Simulation summary

Calculations on Y₂AlN₃ in C2/m with DFT (PBE) yield a hole mass (harmonic mean over directions) of 0.343 m_e. With mBJ, we obtain for GeSiO₄ in Cmmm a hole mass (harmonic mean over directions) of 1.454 m_e. Calculations on Hf₂ZrTiO₈ in C222 ((001)-plane biaxial strain: +1%) with DFT (PBEsol) (remark: doubtful) yield a hole mass (harmonic mean over directions) of 2.535 m_e. With DFT (PBE), we obtain for In₂Sc₄GaN₇ in Imm2 a hole mass (harmonic mean over directions) of 0.532 m_e. With DFT (PBE), we obtain for Na₂SnWO₆ in R3̄ a hole mass (harmonic mean over directions) of 3.309 m_e. With DFT (PBE), we obtain for Ca₂TiSnO₆ in P4/mmm a hole mass (harmonic mean over directions) of 1.213 m_e. With PW91, we obtain for a sheet of InGaSe2 a hole mass (harmonic mean over directions) of 3.349 m_e. With r2SCAN+D3(BJ), we obtain for SnBr4 in P21/c (+0.75% shear strain between [010] and [001]) (remark: doubtful) a hole mass (harmonic mean over directions) of 1.431 m_e. With SCAN, we obtain for HfSn₃O₈ in P4̄2m a hole mass (harmonic mean over directions) of 1.306 m_e. Calculations on PbGeO₂ in P4/nmm with DFT (r2SCAN) yield a hole mass (harmonic mean over directions) of 1.231 m_e. Calculations on CuP₂SbSe₆ in P3̄1c ((112̄0) biaxial strain, ε_∥ = +1.6%, ε_⊥ = 0) with PBE+D3(BJ) (remark: doubtful) yield a hole mass (harmonic mean over directions) of 0.475 m_e. Calculations on HgInGaTe₄ in Aem2 with optB88-vdW (remark: doubtful: the gap is so narrow that the bands may be inverted) yield a hole mass (harmonic mean over directions) of 0.481 m_e. With DFT-LDA, we obtain for Mg6CdZnSe8 in Cmmm (-0.5% biaxial strain in the (100) plane) (remark: doubtful: the gap is so narrow that the bands may be inverted) a hole mass (harmonic mean over directions) of 0.409 m_e. With DFT (PBE), we obtain for nitratine (NaNO₃) in R3̄c ((112̄0) biaxial strain, ε_∥ = +1.5%, ε_⊥ = 0) (remark: doubtful) a hole mass (harmonic mean over directions) of 7.284 m_e. Calculations on Pb₄Zn₂SeTe₅ in Pm (ε_[100] = +1%, uniaxial) with DFT (PBE) (remark: doubtful) yield a hole mass (harmonic mean over directions) of 0.363 m_e. Calculations on YGa₂AlN₄ in I4̄m2 with DFT (PBEsol) yield a hole mass (harmonic mean over directions) of 0.314 m_e. With DFT (PBE), we obtain for NaBiZr₂O₆ in R3 (P = 4 GPa) a hole mass (harmonic mean over directions) of 2.475 m_e. Calculations on sinoite (Si₂N₂O) (P = 5 GPa) with revPBE+D3 yield a hole mass (harmonic mean over directions) of 3.485 m_e. With DFT (PBE), we obtain for LuNbO₄ in P4̄m2 a hole mass (harmonic mean over directions) of 1.480 m_e. With DFT-LDA, we obtain for a 2D sheet of SbNbC₂ (-1.2% in-plane uniaxial strain perpendicular to the shortest lattice vector) a hole mass (harmonic mean over directions) of 0.620 m_e. With PBE+D3(BJ), we obtain for CdZn₂S₂Se in P3m1 ((0001)-plane biaxial strain: +1.2%) a hole mass (harmonic mean over directions) of 0.347 m_e. Calculations on TiSiC₂ in P3m1 (P = 3 GPa) with GLLB-SC yield a hole mass (harmonic mean over directions) of 0.688 m_e. With r2SCAN+D3(BJ), we obtain for GaBP₂ in R3m ((0001)-plane biaxial strain: +0.8%) a hole mass (harmonic mean over directions) of 0.257 m_e. With DFT (PBEsol), we obtain for AlInGa2O6 in P-3m1 a hole mass (harmonic mean over directions) of 1.636 m_e.